Calculated properties

PBEsol at r2SCAN's lattice run on m-ZrO2, substitutional Si on the Zr site paired with the O self-interstitial, charge -2, at a 3-fold site of O, C1 symmetry, local vibrational mode: the 2nd highest of 3 (remark: its lab check passed, but had no case like this) finished: harmonic frequency calculated in the 72-atom host supercell with one k-point = 886 cm^-1
RPBE run on non-defective Ga-O bond near the HfO2-on-GaN(0001) interface, 0.0 Å into the GaN from interface 1, the Ga face, (0001), of GaN against HfO2, total charge 0, reaction: among the atoms of Ga-O + H2, a step that breaks O-Hf, O-Hf, Hf-O, Hf-O, Hf-H, Hf-O, O-Hf and H-H and forms O-H, O-Hf, Hf-O, O-Hf, Hf-O, Hf-O, Hf-H and Hf-O (remark: one path at one site in one model; may include a change elsewhere in the stack; not checked against measurements) finished: EIS − E(site⁰) − E(H2, gas) = 1.46 eV, energy change from the isolated neutral site and gaseous H2 to the final state = 1.44 eV
r2SCAN molecular dynamics run on aluminum (111) (clean starting surface, added hydrogen coverage 10.9 nm⁻²), recoil ejection of AlH from the surface, kick along the outward normal to the group AlH as a whole, which has 3 Al-Al and 3 Al-H bonds to the surface and whose Al lies 1.58 Å below the highest atom, 0.83 nm² cell at 0 K, one trajectory after a recoil of 4.123 eV, the departing fragment being the kicked atoms with any ligands that hung on them, less any that have broken away (remark: the fragment may still share charge with the slab where its flight was stopped) finished: F_max, restoring force on the departing fragment = 3.11 eV/Å, rise of the leaving fragment at the point of greatest force pulling it back = 1.15 Å
HSE06 ΔSCF on r2SCAN geometries run on 2H-AlN, substitutional Be on the Al site paired with substitutional Zr on the Al site, charge 0, atom: Be with 4 N at 1.78 to 1.92 Å, part of the defect (remark: such values missed their lab check, which had only other elements) finished: Be 1s core-level binding energy shift relative to substitutional Be on the Al site in charge state -1 = 0.64 eV
harmonic transition-state theory on r2SCAN+rVV10//rev-vdW-DF2 run on Rh(cyclohexa-1,3-diene)_ads → Rh(cyclo[CH2CHCHCHCHCH])_ads + H_ads on the (100) facet of rhodium, chd: 1,3-cyclohexadiene (remark: the same calculation in rev-vdW-DF2 missed its lab check on barriers) finished: log10 of the forward rate constant in s⁻¹ at 200 °C = 5.7, log10 of the forward rate constant in s⁻¹ at 300 °C = 7.0, log10 of the forward rate constant in s⁻¹ at 400 °C = 7.9
r2SCAN+rVV10 run on vitreous InGaZnO4, reaction Zn-O + H2 → Zn-H + H-O of one molecule with one Zn-O bond, one typical site, d(Zn–O) = 1.99 Å, ∠Zn–O–X = 107°, 108° and 126° to this bond, attacked Zn coordination 4 O, leaving O coordination 3 Zn + 1 In (remark: barely checked against measurements; a learned potential made the glass; other bonds change too; probably about 0.2 eV too low, to judge by coupled cluster on molecules; the search is unsure in glasses with a metal; reducing the cations instead may be far more favourable) finished: barrier height ΔE‡ relative to the infinitely separated molecule and glass = 1.51 eV, Ea (from the molecule's lowest state next to the bond) = 0.76 eV
LAK on r2SCAN geometries run on amorphous-phase Ga2O3, Ga atom (neighbours O at 1.86, 1.96, 1.97, 1.97 and 2.01 Å; nearest metal Ga at 3.04 Å; 4.2 Å from the defect) at an O vacancy holding one H (charge 0; as H on metal; the missing O was bonded to 4 Ga; nearest metals Ga at 1.7 Å, Ga at 2.2 Å, Ga at 2.2 Å, Ga at 2.3 Å and Ga at 3.4 Å) (remark: a learned potential made the glass; this form is never the stable one in HSE06) finished: Ns↑ − Ns↓ in the atom's PAW sphere = 0.004 electrons, p-projected spin density integrated over the atomic PAW sphere = 0.003 electrons, net spin of d character in the atom's projector augmented-wave sphere = 0.001 electrons
RPBE//r2SCAN+rVV10 run on H/Ge(111) at a coverage of one H on every top-layer Ge atom, etch step (*Ge)SiBr3 + H2O(g) → *GeH + SiBr3(OH)(g) (H2O breaking the last Si-Ge back bond), 1.25 nm² surface cell (remark: r2SCAN+rVV10 missed its lab check on barriers) finished: energy barrier from the adsorbed reactants to the transition state = 1.51 eV, barrier height relative to the separated reactants = 1.58 eV, reverse barrier from the adsorbed products = 2.29 eV, overall reaction barrier, taken as the greatest climb from any state to a later one on the energy profile including desorption = 1.58 eV
r2SCAN run on amorphous oxide with a metal composition of In:Ga:Zn = 5:1:6, O atom (bonded to 2 In and 1 Ga at 1.85 to 2.17 Å), undefected host, quenched structure no. 6 (remark: such values missed their lab check; a learned potential made the glass) finished: ¹⁷O quadrupolar coupling constant C_Q = 3.28 MHz, EFG asymmetry parameter η = 0.05
RPBE//rev-vdW-DF2 run on elementary step HCOOH(ads) → COOH(ads) + H(ads) on Mo(110) at a toluene precoverage of 1.1 nm⁻², surface cell area 1.75 nm² (remark: the barrier may be too high, as the path starts above the reactants' lowest state; any barrier to entering the layer is left out) finished: energy of the activated complex relative to the reactant in the gas phase = -0.40 eV
LAK on r2SCAN geometries run on amorphous oxide with a metal composition of In:Ga:Zn = 1:1:4, O atom (bonded to 1 In, 1 Ga and 1 Zn; 2.96 Å from the defect) at interstitial H (charge +1; as a hydroxyl; nearest metals Zn at 2.4 Å, Ga at 2.4 Å, Zn at 2.6 Å, In at 2.7 Å and Ga at 3.3 Å) (remark: such values missed their lab check; a learned potential made the glass; includes a lasting rearrangement of the glass) finished: ¹⁷O quadrupolar coupling constant C_Q = 4.35 MHz
HSE06 at r2SCAN's lattice run on zinc-blende GaP [F-43m, No. 216], substitutional N on the P site paired with substitutional O on the P site, charge 0, Cs symmetry, local vibrational mode: the highest of 5 finished: harmonic frequency calculated in the 64-atom host supercell with one k-point = 514 cm^-1
rev-vdW-DF2 run on NO occupying one S site in an unsupported 1T-phase HfS2 monolayer (remark: such values missed their lab check) finished: trap level Et − Ev (0/-1) = 0.05 eV, trap depth Ec − Et (0/-1) = 1.18 eV, vacuum-aligned ε(0/-1) = -6.47 eV
PBEsol ΔSCF on r2SCAN+rVV10 geometries run on hydroxylated α-cristobalite SiO2(101) (single silanols, 4.9 OH/nm²), C atom (in C7H9O3Ru; bonded to 3 C and Ru) of the adsorbed product of the step O-Ru(EtCp)* + O3 → O-Ru(EtCpO3)* (earlier: Ru(EtCp)(dmpd) binds at O-H and loses dmpd as Hdmpd; dmpd = 2,4-dimethylpentadienyl), adsorbed at an areal density of 0.61/nm² (remark: not checked against measurements; the product may have lower forms) finished: core-level C 1s binding-energy shift (relative to C bonded to 3 C and Ru in gaseous Ru(EtCp)(dmpd), 1.42, 1.43, 1.50 and 2.23 Å from its heavy neighbours) = 0.00 eV
r2SCAN+rVV10 run on amorphous HfO2 with 6.7 OH per nm², band of the O-H stretch of hydrogen-bonded OH bonded to two Hf (the higher in wavenumber of 2 such; one mode per cell) at the reacting site after the step O-H* + MoO2Cl2 → O-MoO2Cl* + HCl, 1.2 nm² cell (remark: such values missed their lab check in r2SCAN+rVV10; one small patch, and a learned potential made the glass; the product may have lower forms) finished: harmonic wavenumber = 3661 cm^-1, harmonic frequency of the deuterated isotopologue (D replacing H) = 2664 cm^-1
PBEsol on r2SCAN geometries run on TiTaN2 [I41/amd], Si on N's site, an ordered alloy (remark: not checked against measurements) finished: dissolution energy of Si with bulk Si and N2 as reference states = 6.34 eV
r2SCAN run on amorphous In-Zn-O with In:Zn = 5:1, O atom (bonded to 3 In and 1 Zn; 2.98 Å from the defect) at an O vacancy with one H 2.8 Å away (charge -1; as H on metal; the missing O was bonded to 2 In and 1 Zn; the metals nearest to the vacant site are In at 1.8 Å, Zn at 1.9 Å, In at 2.5 Å, Zn at 2.7 Å and In at 3.6 Å) (remark: not checked against measurements; a learned potential made the glass; it may ionize in a larger cell; metals trap two of the electrons, and in HSE06 such forms are almost never as stable as charge +1; without the cell's charged background, about 0.2 eV higher per unit of positive charge; with the core hole its sign may differ) finished: initial-state chemical shift of the O 1s binding energy from its mean in the defect-free film = -0.14 eV, ΔEB(O 1s, initial state) with respect to the same site in the defect-free cell = 0.33 eV
ωB97M-V//r2SCAN+rVV10 run on H-covered Ge(001)-2×1, reaction SiH2Cl2(g) + H* → SiH2Cl* + HCl(g) (exchange with a surface group; the molecule's Si atom gives one of its own H atoms to the leaving group, and takes the surface's) at a surface Sn atom next to Ge, 2.56 nm² cell (remark: not checked against measurements) finished: activation barrier from the adsorbed state = 1.86 eV, transition state energy with respect to the isolated reactants = 1.52 eV, reverse barrier from an intermediate = 1.66 eV, energetic span of the reaction path, desorption included (largest rise from any state to a later one) = 1.86 eV
r2SCAN on r2SCAN+rVV10 geometries run on freestanding Hf0.5Zr0.5O2 membrane with (100) faces and 6 cation layers, derived from the antipolar orthorhombic Pbca polymorph, 2 peroxo-type O adatom(s) per 27 Å² surface cell on each side, layer-by-layer Hf/Zr ordering, indices of the 10.0 × 5.2 × 5.1 Å bulk cell (remark: not checked against measurements; the bare film is only metastable) finished: E_ads per O bound as peroxide (vs. bare film + O2, negative if favorable) = 0.163 eV
r2SCAN+rVV10 run on bare (111)-oriented Ir, band of the antisymmetric C-H stretch of CH3 bonded to Ir (2 modes per cell) at the reacting site after the step SiMe3* → SiMe2* + Me* (earlier: SiMe3(NMe2) dissociates at its bond to NMe2), cell area 1.0 nm² (remark: not checked against measurements; the product may have lower forms) finished: IR intensity per cell with the field normal to the surface = 0.3 km/mol
HSE06 run on oxygen vacancy near the interface of a HfO2/SiO2 bilayer on (001)-oriented Si0.75Ge0.25 strained to the lattice parameter of Si, 2.6 Å into the amorphous SiO2 from interface 1, the upper (001) face of Si0.75Ge0.25 against SiO2, total charge 0, reaction: among the atoms of Si-Si + H2O, a step that breaks Si-H and O-H and forms Si-H and O-H (remark: one path at one site in one model; a more direct path may be much lower; not checked against measurements) finished: forward activation energy = 2.99 eV, reverse barrier = 2.99 eV
r2SCAN run on Sb_Mo substitutional defect in amorphous Mo2C, averaged over the different sites (remark: not checked against measurements; a learned potential made the glass) finished: substitutional defect formation energy (bulk Sb and bulk Mo reservoirs) = 1.55 eV
PBE0-D3(BJ)//ωB97X-D3(BJ) run on metathesis reaction BBr2CH2CH3 + Zn(C2H5)2 → BBr(CH2CH3)2 + Zn(C2H5)Br in the gas phase (remark: not checked against measurements) finished: ΔHr(T = 298 K) = -120.4 kJ/mol
HSE06 run on zircon-type ZrSiO4, O vacancy defect paired with a Si vacancy defect, charge -1, spin 1/2, about C1 symmetry, nucleus: O with 2 Zr at 1.92 to 2.00 Å, 2.6 Å from the atom with the most spin (remark: this charge is never the stable one) finished: p-projected spin magnetization within the atom's PAW sphere = 0.017 electrons